How well do first-principles methods describe CsBe4(BO3)3 (Pnma)?

Density. Measurements give 3.176 g/cm³ (calculated from X-ray cell, X-ray diffraction). Calculations give 3.17 g/cm³ with r²SCAN.